## Y2BeO4 (space group Pnma, orthorhombic)
r²SCAN results
per-axis rms displacement of Y atoms from equilibrium at 298 K: 0.069 Å
per-axis rms displacement of Be atoms from equilibrium at 298 K: 0.077 Å
per-axis rms displacement of O atoms from equilibrium at 298 K: 0.084 Å

## Cu3MnSe4 (space group P-43m, cubic)
r²SCAN results
per-axis rms displacement of Cu atoms from equilibrium at 298 K: 0.129 Å
per-axis rms displacement of Mn atoms from equilibrium at 298 K: 0.103 Å
per-axis rms displacement of Se atoms from equilibrium at 298 K: 0.114 Å

## wurtzite-stannite Cu2CdSiS4
r²SCAN results
per-axis rms displacement of Cu atoms from equilibrium at 298 K: 0.124 Å
per-axis rms displacement of Cd atoms from equilibrium at 298 K: 0.120 Å
per-axis rms displacement of Si atoms from equilibrium at 298 K: 0.085 Å
per-axis rms displacement of S atoms from equilibrium at 298 K: 0.095 Å

## FeGaTeO6 (space group P-31c, trigonal)
r2SCAN+U results
per-axis rms displacement of Fe atoms from equilibrium at 298 K: 0.065 Å
per-axis rms displacement of Ga atoms from equilibrium at 298 K: 0.063 Å
per-axis rms displacement of Te atoms from equilibrium at 298 K: 0.050 Å
per-axis rms displacement of O atoms from equilibrium at 298 K: 0.068 Å